Formula; Space group; Method; Result
Ca23ZnTi4O32; #65; PBE0; "density 3.40 g/cm³; energy above competing phases 33 meV/atom"
CaHgO2; #166; r²SCAN; "density 6.56 g/cm³; cohesive energy 3.98 eV/atom"
Sc6Se5S; #12; r²SCAN; "density 4.80 g/cm³; energy above competing phases 14 meV/atom; cohesive energy 5.20 eV/atom; states at Fermi level 0.12 per eV per atom"
LaSbO4; P21/c; r2SCAN+rVV10; "density 6.60 g/cm³; energy above competing phases -45 meV/atom; cohesive energy 5.72 eV/atom"